Ti2NbCN2 (space group Immm, no. 71) by r2SCAN+rVV10 (remark: doubtful: it includes the strain energy of another functional's geometry) → formation energy per atom -1.48 eV/atom